First-principles data

When Mg-Ti co-doped h-BN-like GaN (16.7% Mg, 16.7% Ti of cation sites), constrained to be planar (no applied stress, one SQS realization with cell contents Ga32Mg8Ti8N48) is calculated with GGA-PBEsol (remark: not checked against measurements), the cell parameter a is 3.385 Å and the c-axis lattice constant is 4.512 Å.
We ran GGA-PBEsol on polar Pca2₁ ZrO2 containing Co on 9.38% of cation sites together with compensating O-site vacancies on 4.69% of O sites (no applied stress, one SQS realization with cell contents Zr29Co3O61) (remark: not checked against measurements) and found that its cell parameter a is 5.226 Å, its b lattice parameter is 5.036 Å and its c-axis lattice constant is 5.091 Å.
We ran r²SCAN+rVV10 on cation-codoped polar orthorhombic Hf0.5Zr0.5O2 containing Gd (3.12% of cation sites) and Ta (3.12% of cation sites) (no applied stress, one SQS realization with cell contents Hf15Zr15GdTaO64) (remark: not checked against measurements) and found that its cell parameter a is 5.257 Å, its b lattice parameter is 5.047 Å and its c-axis lattice constant is 5.071 Å.
When B2LuRh3 (P6/mmm) is calculated with RPBE, the unit-cell edge length a is 5.4162 Å and the c lattice constant is 3.1466 Å.